Computed values

Within HSE06, La3NiBSe7 in P63 is found to have a calculated least direct gap of 2.23 eV.
Within r²SCAN, Cu5O4F in P6/mmm is found to have a largest atomic moment of 0.50 μB, a magnetisation of 0.17 T, a size of the spin polarisation at Fermi level of 100 % and a lead of parallel spins over the best other order of 8 meV per magnetic atom.
Within r2SCAN+rVV10, IrTaO5 in P-1 is found to have an energy of formation of -1.87 eV/atom.
Mn2Pd in Cmmm was studied in r²SCAN, where its gain of a non-collinear order over the lowest collinear one equals 0.0 meV per magnetic atom, its gain of a non-collinear order with the crystal held equals 0.0 meV per magnetic atom, its gain of a non-coplanar order over the lowest flat or collinear one equals 0.0 meV per magnetic atom, its gain of the lowest order found, collinear or not, over the try's own equals 0.0 meV per magnetic atom, its net moment per magnetic atom with spins free to turn equals 0.00 μB and its magnetisation with spins free to turn equals 0.00 T.